DFT results

At the HSE06 level, a neutral Si vacancy in Zr6MnSi2 (P31m) (27-atom cell, from the pure elements) (remark: doubtful: it includes the strain energy of another functional's geometry) shows a ΔEf of 3.4 eV.
At the MACE-MPA-0 (machine-learned potential) level, a neutral zinc-on-magnesium antisite defect (Zn_{Mg}) (site 3 of 3) in Mg₅CuZn₄ (P4/mmm) (40-atom cell, from the pure elements) shows a ΔEf of -0.1 eV.
According to GGA-PBEsol, a neutral Ti-on-Mo antisite in Ti2MoBi (P4/mmm) (32-atom cell, from the pure elements) has a ΔEf of -0.3 eV.
According to LDA, a neutral chlorine monovacancy (V_{Cl}) in CsAgBr₂Cl (I4/mmm) (30-atom cell, from the pure elements) (remark: doubtful) has a ΔEf of 1.4 eV.
According to PET-OMAD-S (machine-learned potential), a neutral Zn-on-Ru antisite in RuZnSn4 (I4/mcm) (24-atom cell, from the pure elements) has a ΔEf of 2.1 eV.
According to GGA-PBEsol, a neutral Sr-on-Au antisite in Sr2Au (I4/mcm) (24-atom cell, Au-rich) has a ΔEf of 3.3 eV.
According to HSE06, a neutral oxygen monovacancy (V_{O}) in CoPdO₃ (R-3) (40-atom cell, from the pure elements) (remark: doubtful: it includes the strain energy of another functional's geometry) has a ΔEf of 0.0 eV.
At the vdW-DF-cx level, a neutral Pb vacancy in Pb2CdS3 (P-3m1) (24-atom cell, from the pure elements) (remark: doubtful: it includes the strain energy of another functional's geometry) shows a ΔEf of 2.6 eV.